First-principles data

Ba3GaN3, (0001)-oriented film, about 8 Å thick (on the ordered crystal's own axes); r2SCAN; ionization potential 2.9 eV
NiPdSi (P31m); PBEsol; density of states within about 0.4 eV of the Fermi energy 0.276 states/eV per atom